Calculated properties

At the PBE level, the (100) surface of Rb2CdCl4 in I4/mmm (5.2 Å film) (remark: doubtful: it includes the strain energy of another functional's geometry) shows a surface energy γ of 0.11 J/m^2.

According to PBEsol, a neutral Ge vacancy (V_Ge) in rutile GeO2 in P4_2/mnm (supercell of 48 atoms) has an average outward relaxation of the first-neighbor shell around the defect of 0.079 Å and a largest displacement of a host atom of 0.110 Å.

At the PBE level, the (110) surface of diamond-cubic Ge in Fd-3m (10.0 Å film, hydrogen-capped) shows a surface energy referenced to the bulk and molecular H2 of 0.357 J/m^2.

According to PBE, AgLiS in F-43m has a polycrystalline shear modulus in the Voigt-Reuss-Hill approximation of 19.13 GPa, an E_Hill of 51.20 GPa, a c11 of 77.93 GPa, a c12 of 40.26 GPa, a c44 of 19.33 GPa and a ν_VRH of 0.338.